Calculated properties

1. FeInCaF6 [P312, #149]: DFT (LDA) (remark: doubtful) electron band mass 6.33 m_0
2. SbAsOS2 [Cmc2_1, #36]: rVV10 electron band mass 0.33 m_0
3. Zr3Pd4Bi4 [I-42m]: hybrid DFT (HSE06) electron band mass 0.25 m_0
4. Rb3HCl2 [P-3m1, #164]: DFT (r2SCAN) electron band mass 0.48 m_0
5. Hf2SnSiO8 [Cmmm, #65]: DFT-PBEsol electron band mass 0.39 m_0
6. AuLa2LiO2Te2 [P-4m2, #115]: HISS electron band mass 2.51 m_0
7. Ag3SO4F [P-43m, #215]: hybrid DFT (HSE06) electron band mass 0.45 m_0
8. In2PAs [P21/m]: DFT (LDA) (remark: doubtful: the gap is so narrow that the bands may be inverted) electron band mass 0.13 m_0
9. Rb3CsSe2 [P-4m2, #115]: DFT (r2SCAN) electron band mass 0.34 m_0
10. half-Heusler IrTiAs [F-43m, #216]: hybrid DFT (HSE06) electron band mass 0.32 m_0
11. CsK2Cu3As2 [R-3m]: hybrid DFT (HSE06) (remark: doubtful) electron band mass 0.37 m_0
12. La2SeS3 [Imm2, #44]: MN12-L electron band mass 0.66 m_0
13. CaYAgS3 [C2/m]: DFT-PBEsol electron band mass 0.39 m_0
14. BiIn2SbS6 [Pmn2_1, #31]: DFT-PBEsol electron band mass 0.37 m_0
15. PbSr4TeSe4 [I4/m, #87]: DFT (r2SCAN) (remark: doubtful) electron band mass 0.18 m_0
16. AlGaSc2N4 [P3m1, #156]: hybrid DFT (HSE06) electron band mass 0.29 m_0
17. Au2ZnF8 [C2/m, #12]: BEEF-vdW (remark: doubtful) electron band mass 1.25 m_0
18. PbBaSe2 [P4/mmm, #123]: DFT (r2SCAN) electron band mass 0.18 m_0
19. AgCuPbSiTe4 [I-4]: DFT-PBEsol (remark: doubtful) electron band mass 1.02 m_0
20. Ba5Bi2O2 [P4/mmm]: MS1 electron band mass 0.18 m_0
21. Zn2Cd2Se3Te [Pm, #6]: LAK electron band mass 0.13 m_0
22. zinc molybdate (ZnMoO4) [I4_1/a, #88]: DFT-PBEsol electron band mass 1.02 m_0
23. BiLuSrBaO6 [F-43m, #216]: hybrid DFT (HSE06) electron band mass 0.32 m_0
24. Zn2CdRbKSe4 [Cm, #8]: optB88-vdW electron band mass 0.18 m_0